bcc Fe (Im-3m) was studied in DFT (LDA), where its density of states within about 0.2 eV of the Fermi level equals 0.955 states/eV per atom, its mean Fermi velocity equals 4.288 10⁵ m/s, its spin polarisation near the Fermi level equals 39.51 %, its shear modulus (Hill average) equals 117.2 GPa, its Young's modulus (Hill average) equals 305.6 GPa and its elastic constant C11 equals 365.6 GPa. Experimentally, it has a shear modulus of 82 GPa (α bcc), a Young's modulus of 210 GPa (99% Fe) and a C11 of 230 GPa (single crystal, 300 K).